Within r2SCAN, orthorhombic Al₅As₂PSe₃ (Pmm2, orthorhombic) is found to have a barycentre of the filled part of the P 3p band referenced to the valence band edge E_v of -3.37 eV, a selenium 4p occupation number per atom of 4.6 and a barycentre of the filled part of the Se 4p band referenced to the valence band edge E_v of -2.92 eV.
rhombohedral VCo₄NiS₈ (R3m, rhombohedral) was studied in r2SCAN, where its magnetic moment equals 0.0 Bohr magnetons per atom.